DFT results

Y<sub>5</sub>La<sub>4</sub> (I4/mmm) / r2SCAN meta-GGA / formation energy per atom: 0.04 eV per atom
Ga<sub>2</sub>Ru<sub>4</sub>FeMg (P4/mmm) / r2SCAN meta-GGA / formation energy per atom: -0.18 eV per atom